derived from spin-polarised G0W0@HSE06 run on MnAg2CO2F6 (C2/m, No. 12), start: HSE06 finished: Eg(G0W0) − Eg(HSE06) = 1.84 eV
r²SCAN+rVV10 run on Cu2AgPO4 (P-1, No. 2) finished: magnetic moment per atom = 0.00 μ_B/atom
r²SCAN run on Co3V5Y (Pmma, No. 51) finished: density = 6.66 g/cc, decomposition energy ΔEd (compound minus competing phases) = 75 meV/atom, E_coh = 4.70 eV/atom, density of states at the Fermi energy = 0.83 per eV per atom
r²SCAN run on AlMn2NbC2(0001) surface (P6_3/mmc, No. 194) finished: specific surface energy = 1.81 J m-2